Simulation summary

r²SCAN+rVV10 run on RbYbSb in P4/nmm, neutral Sb monovacancy, Sb-rich conditions finished: formation energy without structural relaxation = 4.35 eV, change in total magnetization = 1 Bohr magnetons